First-principles data

formula	symmetry	system	method	remark	result
underdense amorphous InGaZnO4 of density 4.75 g/cm³	-	O atom (neighbours Ga at 1.84 Å (which has 4 O), Ga at 1.88 Å (3 O), Ga at 1.94 Å (4 O); 2.72 Å from the defect) at an O vacancy (charge +1; the missing O was bonded to 2 In and 1 Ga; nearest metals Ga at 1.8 Å, In at 2.3 Å, In at 2.6 Å, Zn at 2.7 Å and Ga at 3.1 Å)	LAK on r2SCAN geometries	not checked against measurements; a learned potential made the glass; this form is never the stable one in HSE06	¹⁷O isotropic hyperfine coupling constant -63.2 MHz; oxygen-17 principal hyperfine parameter A of smallest magnitude -52.1 MHz; principal ¹⁷O hyperfine coupling constant of intermediate magnitude -52.5 MHz; ¹⁷O hyperfine principal value (largest in magnitude) -85.0 MHz
cubic MgO (110) slab model (rock salt, Fm-3m, 10 cation layers, no substrate)	-	2×2 cell, with 5 H2O taken up on each face per 50 Å² cell	r2SCAN+rVV10	the same calculation in HSE06 missed its lab check; some molecules are loosely bound and turn easily; sensitive to the arrangement of H; the k-mesh can miss a band edge	E_vac − E_VBM(bulk) averaged over both surfaces 6.71 eV
wurtzite GaN	P63mc	interstitial Ga, net spin 0 μB at charge +3 and 1 μB at charge +2	DD-r2SCAN	such values missed their lab check	vertical photoionisation energy for electron release from charge state +2 2.36 eV; vertical emission energy for radiative capture of a hole by the defect in charge state +2 1.33 eV
non-symmetric 88° grain boundary on (-3 -4 1)_1/(1 2 -1)_2 in TiSi of the FeB type	-	-	r²SCAN	-	maximum interstitial hole radius, hole centre to nearest atom centre 2.20 Å
(10-12)[1-210] symmetric tilt grain boundary in hcp Ru	-	pulled along its normal at 0 K with the lateral lattice held, 32-site bicrystal 2.7 Å across at its narrowest with boundaries 13 Å apart	PBEsol	not checked against measurements; too small to tell from the scatter between runs	change in the ideal tensile strength from the perfect crystal's (that being pulled the same way in its smallest cell) -5.1 %
ZrO2 with the monoclinic P21/c structure and 37.5% cationic substitution by Ti	-	stress-free, one quasi-random Zr20Ti12O64 cell	r2SCAN+rVV10	not checked against measurements	computed band-gap energy (counting any defect levels) 3.1 eV
Si3Ge:Ga (P-4m2, [Ga] = 7.5×10²⁰ cm⁻³, 2.08% of Si sites)	-	ordered alloy, periodic array of neutral dopants, site beside 2 Si and 2 Ge, at the undoped r2SCAN lattice, site symmetry mm2, no spin-orbit coupling	TASK on r2SCAN geometries	not checked against measurements; another form is close in energy, and other methods may prefer it	Fermi level position below the valence band maximum 0.302 eV; E_C − E_F 1.003 eV
C_Se in free-standing monolayer 2H-MoSe2	-	-	HSE06	such values missed their lab check	ε(1+/0) − E_v -0.22 eV; E_c − ε(1+/0) 2.20 eV; CTL (+1/0) w.r.t. vacuum -5.94 eV; ε(0/1-) − E_v 1.38 eV; E_c − ε(0/1-) 0.59 eV; CTL (0/-1) w.r.t. vacuum -4.34 eV
gas-phase DEA reaction GeO2 + e⁻ → GeO + O⁻	-	-	PBE0-D3(BJ)//ωB97X-D3(BJ)	not checked against measurements	0 K thermochemical limit for the reaction 1.55 eV
one V atom on suspended single-layer 1H-MoSe2 with two vertically aligned Se vacancies, one per face	-	-	HSE06+rVV10 on r2SCAN+rVV10 geometries	the same calculation in r2SCAN+rVV10 missed its lab check	depth of the deepest binding site below the free-atom energy (positive if bound) 3.60 eV; penetration transition-state energy vs. free atom -1.76 eV; energy at the most stable site relative to an adatom on the pristine sheet -1.99 eV; E_TS for penetration vs. adatom on the pristine sheet -0.16 eV
polar orthorhombic (Pca21) ZrO2 with Y on 12.5% of the cation sites and compensating vacancies on 3.12% of the O sites	-	(111) film at 0% biaxial strain, one quasi-random Zr28Y4O62 cell	LDA	not checked against measurements; a more distorted form of the stress-free polar phase is lower	mean static dielectric constant at fixed strain 28.4; static dielectric constant perpendicular to the film plane at constant strain 26.9; one third of the trace of the optical dielectric tensor 5.27; κ along the long axis a (static, fixed strain) 20.7; static dielectric constant along b at fixed strain 25.9; ε_33^S (static, polar axis c) 38.8
bare AlN(10-10) following fluorine adsorption, 6.5 × 10¹⁴ cm⁻² F added	-	0.93 nm² cell	rev-vdW-DF2//r2SCAN+rVV10	a rebuilt layer, which a real surface needn't reach	E_vac(modified) − E_vac(unmodified), each relative to the potential deep in the slab 1.04 eV
Pb-doped Cu Σ5 (210)[001] symmetric tilt grain boundary (fcc)	-	one solute atom per 0.86 nm²	PBEsol	the same calculation in r2SCAN missed its lab check	solute segregation energy to the lowest-energy site from a substitutional site in bulk Cu (negative if bound) -1.19 eV
2H-MoS2	P63/mmc	Sc on Mo's site	HSE06	less sure for a partly filled d or f shell; not checked against measurements	ε(1-/2-) − E_v 0.89 eV; E_c − ε(1-/2-) 0.55 eV
otherwise H-covered 4H-SiC(000-1)	-	reaction SiH3* → SiH2* + H* (decomposition of an adsorbed fragment; the group's H moves to a surface C atom that is two bonds from its site) at two neighbouring top atoms (C-SiH3 and bare C), 0.98 nm² cell	ωB97M-V//r2SCAN+rVV10	r2SCAN+rVV10 missed its lab check on barriers	E_a 0.82 eV; reverse activation energy 1.31 eV
substrate-free HfO2 film 6 cation layers thick, cut parallel to the (-111) plane of the monoclinic P21/c crystal	-	bare, doped with 2 Al for Hf and 1 O vacancy per 44 Å² cell, dopants in the second cation layer	LDA on r2SCAN+rVV10 geometries	the same calculation in r2SCAN+rVV10 missed its lab check	segregation energy E_seg relative to the slab centre (negative = favourable) -0.431 eV per Al
amorphous multicomponent oxide with In, Ga and Zn cations in a mole ratio of 3:1:2	-	O atom (bonded to 1 In, 1 Ga and 1 Zn at 1.87 to 2.16 Å), defect-free, quenched sample 6	LAK on r2SCAN geometries	such values missed their lab check; a learned potential made the glass	C_Q(¹⁷O) 2.75 MHz
Si(100)-(2×1), with one H on each dimer atom	-	Hf atom (in C3H9HfO3; bonded to 3 O, and to Si of the surface) of the adsorbed product of the step Si-H* + Hf(OMe)4 → Si-Hf(OMe)3* + MeOH, coverage 0.85 per nm²	r2SCAN on r2SCAN+rVV10 geometries	the product may have lower forms	net Bader charge of the hafnium atom in the ground state 2.33 e
H-terminated Si0.5Ge0.5(100)-(2×1) with one H per dimer atom	-	etch step (*Ge)2(*GeH)Si(OH) + H2O(g) + H2O(g) → (*Ge)2Si(OH)2 + *GeH2 + H2O(g) (H2O breaking the Si-Ge dimer bond, with a second H2O as the proton's relay), at the Si that starts bonded to O at 1.66, Ge at 2.39, Ge at 2.39 and Ge at 2.46 Å, whose 2.46 Å bond breaks, 1.22 nm² cell	r2SCAN+rVV10	one random arrangement of the alloy	ΔE_ZPE, adsorbed reactant to TS -0.06 eV; zero-point vibrational energy (ZPVE) contribution to the transition state energy relative to isolated reactants 0.13 eV; ZPE correction to the coadsorption energy of both molecules before reaction 0.20 eV; ΔZPE of reaction (isolated reactants to isolated products) 0.00 eV
clean Mo(110) vs. amorphous SiO2 with 4.1 OH/nm²	-	initial uptake of HfCl4 after the inhibitor butylphosphonic acid (100 Pa; a layer with a one-molecule gap in each cell wherever it stays), precursor at 10 Pa	transition-state theory on r2SCAN+rVV10 (no better than guessing on published processes)	this method missed its lab check on sticking probabilities; first steps on ideal surfaces, not a film's selectivity; one patch of a glass that a learned potential made; the limits are for a further step that takes 1 s or no time; the slab has a lower form; this approach missed its lab check on selectivity; uptake on Mo(110) is rough; uptake on SiO2 may be too high	lower bound on log10(r_uptake on Mo(110) / r_uptake on SiO2) at 150 °C -27.6; lower bound on log10(r_uptake on Mo(110) / r_uptake on SiO2) at 250 °C -23.1; lower bound on log10(r_uptake on Mo(110) / r_uptake on SiO2) at 350 °C -20.0; maximum log10 ratio of uptake rates, Mo(110) over SiO2, at 150 °C (upper bound) -20.4; maximum log10 ratio of uptake rates, Mo(110) over SiO2, at 250 °C (upper bound) -17.3; maximum log10 ratio of uptake rates, Mo(110) over SiO2, at 350 °C (upper bound) -15.1
clean (001)-oriented C54 TiSi2 surface	-	C atom (in C6H7; bonded to H and 2 C, and to Ti of the surface; one of 4 alike) of reacted Pt(MeCp)Me3 (split into C3H9Pt (on Si and Ti) and C6H7 (on Ti)), coverage 0.64 per nm²	PBEsol ΔSCF on r2SCAN+rVV10 geometries	not checked against measurements; the thin slab distorts; the surface is metastable, as it has a lower form; other products may be lower	core-level C 1s binding-energy shift (relative to C bonded to H, 2 C and Pt in gaseous Pt(MeCp)Me3, 1.41, 1.43 and 2.33 Å from its heavy neighbours, after adding the adsorbate-free surface's work function) -2.05 eV
V_O in a Ti3AlC(001)/a-HfO2/Ti3AlC(001) stack	-	3.6 Å from the electrode's outer plane at interface 2, in the amorphous HfO2, at a site bonded to 3 Hf, 7.2×10¹³ per cm²	r²SCAN	one site in one model	number of electrons transferred from the defect to the electrode (Bader) 0.00; minimum Hf–Hf separation across the vacancy 3.26 Å
gaseous Si(NEtMe)(OMe)3⁺	-	doublet, cation of: (ethylmethylamino)trimethoxysilane	ωB97X-D3(BJ)	-	d(Si–N) 1.833 Å; center–ligand internuclear distance R(Si–O) 1.601 Å; smallest N–Si–O bond angle 100 degrees; maximum N-Si-O angle 106 degrees; smallest angle subtended at silicon by two bonded oxygen atoms 112 degrees; maximum bond angle θ(O-Si-O) 118 degrees
O vacancy near the amorphous Al2O3/β-Ga2O3(-201) interface	-	4.4 Å into the amorphous Al2O3 from interface 2, at a site bonded to 3 Al, Fermi level at the VBM of β-Ga2O3, against O2 molecules	HSE06	one site in one model; not checked against measurements	formation energy of the defect with charge q = +1 1.98 eV; formation energy of the defect with charge q = 0 6.57 eV